Computed values

Formula & Symmetry & System & experiment & Theory & Remark & Result \\
\hline
W$_{3}$TiN$_{4}$ & Pm & - & - & r²SCAN & - & crystallographic density D$_{x}$ 11.87 g/cm^3; mean nearest-neighbour distance 1.994 angstrom; a 5.500 angstrom; cell parameter along the b axis 3.040 angstrom; lattice parameter c 5.562 angstrom; lattice parameter β (conventional cell) 99.70 ° \\
NbVN$_{2}$ & P$\bar{6}$ & - & - & PBEsol & - & bulk elastic modulus 340 GPa \\
MgTi3N & Pm-3m & - & - & r²SCAN & - & density of states N(E) averaged over approximately E$_{F}$ ± 0.2 eV 0.607 states/eV per atom; isotropic shear modulus μ (Hill approximation) 82.96 GPa; modulus of elasticity (Hill average) 209.9 GPa; elastic stiffness coefficient c$_{11}$ 251.0 GPa; elastic stiffness coefficient c$_{12}$ 97.84 GPa; elastic stiffness coefficient c$_{44}$ 87.51 GPa \\
NaTi2BiO6 & R3 & - & - & PBEsol & - & formation energy from the elements -2.50 eV/atom \\
Ba$_{2}$LaFeO$_{6}$ & Fm$\bar{3}$m & cell parameters taken from Ba$_{2}$ScFeO$_{6}$ & - & HSE06 & doubtful: two programs disagree under PBEsol & calculated E$_{gap}$ 2.45 eV \\
ordered InP$_{0.75}$Sb$_{0.25}$ & Amm2 & (100) in-plane biaxial strain of +1.5% & - & r²SCAN & - & a 4.247 angstrom; cell parameter along the b axis 8.724 angstrom; lattice parameter c 12.33 angstrom; crystallographic density D$_{x}$ 4.899 g/cm^3; mean nearest-neighbour distance 2.611 angstrom; distance from indium to the closest atom in its first coordination shell 2.569 angstrom \\
Sr3BiBr3 & Pm-3m & - & - & SG4 & - & orientationally averaged effective hole mass (harmonic average) 0.274 m₀; isotropic shear modulus μ (Hill approximation) 16.32 GPa; modulus of elasticity (Hill average) 40.61 GPa; elastic stiffness coefficient c$_{11}$ 66.47 GPa; elastic stiffness coefficient c$_{12}$ 6.41 GPa \\
ZrTaSnS$_{6}$ & P3m1 & - & - & r²SCAN & - & calculated E$_{gap}$ 0.00 eV \\
Y$_{6}$Zn$_{3}$AlGa$_{2}$ & Immm & - & - & PET-OMat-S (machine-learned potential) & - & mean atomic volume 22.9 A^3/atom \\
Ba$_{4}$Ge$_{3}$O$_{10}$ & I4/mmm & +1.5% [110] uniaxial strain & - & PBEsol & - & lowest optical-branch frequency at the BZ center (negative for an imaginary mode) 63.51 cm^-1 \\
zircon-type ScVO4 & I41/amd & at 8 GPa & - & r²SCAN & - & lowest optical-branch frequency at the BZ center (negative for an imaginary mode) 51.45 cm^-1 \\
ordered Na$_{0.5}$Li$_{0.5}$SnBr$_{3}$ & R3 & - & - & r²SCAN & - & calculated smallest direct gap 3.250 eV \\
AgCuAl$_{2}$O$_{4}$ & P$\bar{6}$m2 & (0001) in-plane biaxial strain of -1.2% & - & r²SCAN & - & a 2.830 angstrom; lattice parameter c 11.81 angstrom; crystallographic density D$_{x}$ 5.865 g/cm^3; mean nearest-neighbour distance 1.911 angstrom; distance from aluminum to the closest atom in its first coordination shell 1.898 angstrom; longest Al bond length in the first coordination shell 1.899 angstrom \\
Hg2Ge2P3Sb & C2 & - & - & HSE06 & - & calculated E$_{gap}$ 0.28 eV \\
LiAgPbF6 & P312 & - & - & BEEF-vdW & - & calculated E$_{gap}$ 0.51 eV \\
YCuZnAl2 & I4mm & - & - & HSE06 & - & formation energy from the elements -0.46 eV/atom \\
Au$_{2}$Ag$_{3}$ & R$\bar{3}$m & - & - & MS0 & - & density of states N(E) averaged over approximately E$_{F}$ ± 0.2 eV 0.262 states/eV per atom \\
magnesium indium selenide (MgIn$_{2}$Se$_{4}$) & Fd$\bar{3}$m & - & - & PBEsol & - & mean atomic volume 25.7 A^3/atom \\
full-Heusler Co$_{2}$MnGa & - & - & ordered moment 3 μB (L21, for Mn) & r²SCAN+rVV10 & - & density of states N(E) averaged over approximately E$_{F}$ ± 0.2 eV 0.653 states/eV per atom; mean magnitude of the group velocity on the Fermi surface 2.336 10⁵ m/s; spin polarization near the Fermi level 18.32 %; largest single-site spin moment (m$_{max}$) 2.975 μ_B \\
bismuth oxyselenide (Bi$_{2}$O$_{2}$Se) & I4/mmm & +0.5% [001] uniaxial strain & - & PBEsol & - & strain energy 0.105 meV/atom; uniaxial tensile stress (negative in compression) 0.532 GPa \\
CsTiO6Cl & P312 & +2.4% biaxial strain in the (0001) plane, other dimensions held & - & B1WC & - & calculated E$_{gap}$ 2.54 eV \\
Al4GaInN3P3 & Cm, monoclinic & +1.5% uniaxial strain along [100] & - & r²SCAN0+SOC & - & calculated smallest direct gap 2.013 eV; strain energy 1.987 meV/atom; uniaxial tensile stress (negative in compression) 2.737 GPa \\
La3ZnAl3Si2 & P-62m & - & - & PBEsol & - & formation energy from the elements -0.56 eV/atom \\
γ-indium(II) selenide & - & (0001) plane strained biaxially by -3%, remaining dimensions unchanged & - & rev-vdW-DF2 & - & strain energy 14.95 meV/atom; direction-averaged in-plane stress σ$_{ip}$ (positive for tension) -2.825 GPa \\